* Fe monomer on bare TiN(100): r²SCAN+rVV10 distance to the nearest N atom (at the easiest hop's saddle) 2.23 Å, height above the clean surface's outermost atom (at the easiest hop's saddle) 1.72 Å, Bader charge (at the easiest hop's saddle) 0.07 e, magnitude of its Hirshfeld spin moment (at the easiest hop's saddle) 3.57 μB